According to DFT (LDA), Au₃Pt₃W₂ [P4mm, no. 99] has an average DOS within approximately ±0.4 eV of the Fermi level of 1.415 states/eV per atom. According to DFT (PBEsol), a (010)-oriented surface of SnSrS₂ [P2₁/c, no. 14] (5.8 Å film) has a calculated energy band gap of 1.50 eV. According to PET-OMat-S (machine-learned potential), a free-standing 2D crystal of CoZnBr₄ (remark: doubtful: the cell and its end members may not have kept one structure) has a ΔE_mix vs. isostructural 2D CoBr₂ and 2D ZnBr₂ of -0.644 meV atom⁻¹. According to DFT (PBE), V_As× in In₄P₃As [Amm2, no. 38] (32-atom cell) has a calculated largest spacing between adjacent energy levels near the Fermi level of 0.475 eV and a calculated energy of the lowest unoccupied state relative to the highest occupied state of 0.000 eV. According to rSCAN, V_Mo× in Mo₂WSi₆ [C222, no. 21] (36-atom cell, from the pure elements) (remark: doubtful: it includes the strain energy of another functional's geometry) has a formation energy of 3.06 eV. According to hybrid DFT (HSE06), a neutral Mg-on-Cd antisite in a sheet of MgCdI4 (36-atom cell) has a calculated largest spacing between adjacent energy levels near the Fermi level of 3.476 eV and a calculated energy of the lowest unoccupied state relative to the highest occupied state of 3.476 eV. According to MACE-MPA-0 (machine-learned potential), Sn₂AuCoHf₂ [R3m, no. 160] (remark: without LO-TO splitting) has an ω_max(Γ) of 227 1/cm. At the SevenNet-l3i5 (machine-learned potential) level, Se_Te (site 1 of 4) in HgCd₃Te₄ [R3m, no. 160] (1 in 16) shows a substitutional energy of -0.20 eV. According to optB88-vdW, CdZnMg₆S₈ [P-1, no. 2] has an average electron effective mass of 0.33 m0. At the DFT (PBE) level, a (010) slab of InSc₂Y₃N₆ (about 7 Å thick ({110} on the underlying tetragonal axes), with Al for the outermost Y) (remark: doubtful: the gap is so narrow that the bands may be crossed or inverted) shows a calculated smallest valence-to-conduction band gap at the same k-point of 0.133 eV. According to DFT (PBEsol), defect chalcopyrite In₂CdSe₄ has a V/N of 28.2 Å^3/atom. According to vdW-DF-C09, V_W× in WTaS₂Se₂ [P-6m2, no. 187] (24-atom cell) has an average DOS within approximately ±0.4 eV of the Fermi level of 0.697 states/eV per atom. At the HSE06@PBE level, a (100)-oriented surface of CdPb₃Te₄ [C2/m, no. 12] (14.6 Å film) shows a calculated energy band gap of 1.15 eV. According to rev-vdW-DF2, a free-standing 2D crystal of ZrHfS₃Se [Pm, no. 6] (1 layer) (remark: doubtful: it includes the strain energy of another functional's geometry) has a ΔE_f of -1.60 eV atom⁻¹. According to DFT (PBE), Sn2AsP [P4/mmm] has a V/N of 23.2 Å^3/atom. At the PET-MAD-S 1.6 (machine-learned potential) level, Na2BrF [P4/mmm] shows a G_Hill of 16.27 GPa, a Young's modulus E in the Hill approximation of 41.07 GPa, an energy of mixing ΔE_mix (reference states: NaF and NaBr, both in space group Fm-3m) of 228.6 meV atom⁻¹, a VRH Poisson's ratio of 0.262, a longitudinal wave speed c_L in a polycrystal of 4.152 km/s and a polycrystalline transverse sound velocity of 2.357 km/s.